Calculated properties

Formula, Case, Theory, Remark, Result
amorphous InGaZnO4 (cooled at 3 K/ps), "O atom (bonded to 2 Ga and 1 Zn at 1.83 to 2.04 Å), defect-free, quenched sample 4", LAK on r²SCAN geometries, such values missed their lab check; a learned potential made the glass, ¹⁷O QCC (C_Q) 4.25 MHz
amorphous In-Zn mixed oxide with a molar In-to-Zn ratio of 1:2, "O atom (bonded to 2 In and 2 Zn at 1.94 to 2.36 Å), defect-free, quenched sample 2", HSE06 on r²SCAN geometries, such values missed their lab check; a learned potential made the glass, ¹⁷O QCC (C_Q) -3.05 MHz
amorphous In-Zn oxide (In:Zn = 1:1), "O atom (bonded to 3 In and 1 Zn; 3.48 Å from the defect) at interstitial H (charge -1; as a hydroxyl; nearest metals Zn at 2.5 Å, In at 2.6 Å, In at 2.7 Å, Zn at 2.8 Å and In at 2.8 Å)", DFT (r2SCAN), "such values missed their lab check; a learned potential made the glass; it may ionize in a larger cell; metals trap two of the electrons, and in HSE06 such forms are almost never as stable as charge +1; includes a lasting rearrangement of the glass", ¹⁷O QCC (C_Q) 2.65 MHz; quadrupole asymmetry parameter η 0.51
amorphous In-Ga-Zn-O (In:Ga:Zn = 2:2:1), "O atom (bonded to 1 In, 1 Ga and 1 Zn at 1.81 to 2.12 Å), defect-free, quenched sample 3", LAK on r²SCAN geometries, such values missed their lab check; a learned potential made the glass, ¹⁷O QCC (C_Q) 4.68 MHz
amorphous In-Ga oxide (In:Ga = 1:1), "O atom (bonded to 1 In and 2 Ga; to 1 In and 3 Ga without the defect; 2.75 Å from the defect) at an O vacancy holding one H (charge -1; as H on metal; the missing O was bonded to 3 In and 1 Ga; nearest metals In at 2.0 Å, Ga at 2.1 Å, In at 2.2 Å, In at 2.4 Å and Ga at 3.2 Å)", LAK on r²SCAN geometries, "such values missed their lab check; a learned potential made the glass; it may ionize in a larger cell; metals trap two of the electrons, and in HSE06 such forms are almost never as stable as charge +1", ¹⁷O QCC (C_Q) 3.12 MHz
amorphous In-Ga-Zn-O (In:Ga:Zn = 1:1:2), "O atom (bonded to 1 In, 1 Ga and 1 Zn; 3.66 Å from the defect) at interstitial H (charge +1; as a hydroxyl; nearest metals Ga at 2.4 Å, Zn at 2.5 Å, Ga at 3.2 Å, In at 3.3 Å and In at 3.6 Å)", HSE06 on r²SCAN geometries, such values missed their lab check; a learned potential made the glass, ¹⁷O QCC (C_Q) 4.41 MHz
amorphous In-Ga-Zn oxide (In:Ga:Zn = 5:1:6), "O atom (bonded to 1 In and 3 Zn; 2.96 Å from the defect) at an O vacancy holding one H (charge +1; as H on metal; the missing O was bonded to 4 In; nearest metals In at 1.9 Å, In at 2.3 Å, In at 2.3 Å, In at 2.4 Å and In at 3.8 Å)", DFT (r2SCAN), such values missed their lab check; a learned potential made the glass, ¹⁷O QCC (C_Q) -2.51 MHz; quadrupole asymmetry parameter η 0.08
amorphous In-Ga-Zn-O (In:Ga:Zn = 4:2:3), "O atom (bonded to 1 In, 1 Ga and 1 Zn at 1.82 to 2.11 Å), defect-free, quenched sample 5", r²SCAN with semicore states, such values missed their lab check; a learned potential made the glass, ¹⁷O QCC (C_Q) 6.11 MHz